NH3 adsorbed on Ru(0001) precovered with 2.0 tmm per nm², 1.02 nm² cell, tmm: trimethylenemethane; r2SCAN+rVV10//rev-vdW-DF2 (remark: the same calculation in rev-vdW-DF2 missed its lab check on clean surfaces); adsorption energy, with more negative values meaning stronger binding: -0.92 eV; ΔΔE_ads vs. clean surface (positive = weaker binding): 0.38 eV
isolated system of one neutral yttrium atom and one neutral niobium atom, lowest-energy electronic solution found; scalar-relativistic r2SCAN; gap from the lowest to the next electron configuration found with the atoms 1.6 Å apart: 0.56 eV; gap from the lowest to the next electron configuration found with the atoms 1.8 Å apart: 0.54 eV; gap from the lowest to the next electron configuration found with the atoms 2 Å apart: 0.17 eV; gap from the lowest to the next electron configuration found with the atoms 2.2 Å apart: 0.15 eV
bare Si(100) slab with p(2×2) dimer buckling, C atom (bonded to 3 H and N; one of 10 alike) of intact adsorbed Ta(NMe2)5, θ = 0.85 nm⁻²; r2SCAN ΔSCF on r2SCAN+rVV10 geometries (remark: not checked against measurements; partly dissociated, with a bond stretched by over 18%; at best metastable, as a reacted form is lower); core-level C 1s binding-energy shift (relative to C bonded to 3 H and N in gaseous Ta(NMe2)5): 1.25 eV; initial-state part of the C 1s shift (relative to C bonded to 3 H and N in gaseous Ta(NMe2)5): 2.83 eV; final-state (screening) part of the C 1s shift (relative to C bonded to 3 H and N in gaseous Ta(NMe2)5): -1.58 eV
hydroxylated m-ZrO₂(-111) with 4.5 × 10¹⁴ bridging OH/cm², reaction O-H* + HfCp(NMe2)3 → O-Hf(NMe2)3* + CpH (HfCp(NMe2)3 = (cyclopentadienyl)tris(dimethylamido)hafnium), 1.33 nm² of surface per supercell; HSE06-D3(BJ)//r2SCAN+rVV10 (remark: r2SCAN+rVV10 missed its lab check on barriers; other bonds change too); transition-state energy referenced to the reactants at infinite separation: -0.98 eV